Calculated properties

- AgInPb5 in #123: r²SCAN DOS within ~0.2 eV of EF 0.491 states/eV per atom
- TiBiO3 in Pm-3m: r²SCAN+rVV10 DOS within ~0.2 eV of EF 0.494 states/eV per atom
- MoIr3Co2 in P-6m2, on the lattice of MoCu3Co2: DFT-LDA DOS within ~0.2 eV of EF 1.046 states/eV per atom, spin polarization near the Fermi level 0.78 %, largest atomic spin magnetic moment 1.294 μB
- MgTa2Pt4Zn in #166: HSE DOS within ~0.2 eV of EF 0.451 states/eV per atom
- V2MnSn5Si in #5, biaxially strained by +3.6% in the (001) plane: SCAN DOS within ~0.2 eV of EF 0.582 states/eV per atom, spin polarization near the Fermi level 1.32 %, largest atomic spin magnetic moment 3.644 μB
- Ta2P3 in #12: GGA-PBEsol DOS within ~0.2 eV of EF 0.457 states/eV per atom
- YAg2Si2 in I4/mmm: BLYP DOS within ~0.2 eV of EF 0.233 states/eV per atom
- In6CN2 in #12: GGA-PBEsol DOS within ~0.2 eV of EF 0.233 states/eV per atom